Within HSE06, TiSn2O6 (P-421m) is found to have a calculated smallest direct band-gap energy Eg,dir of 3.72 eV, a calculated density of 6.15 g/cc and an E_hull (compound itself excluded from the hull) of 37 meV atom⁻¹.
Ti₁₂SnSb₃ (122) (Pmmm, no. 47) was studied in r2SCAN, where its vacuum work function equals 3.7 eV.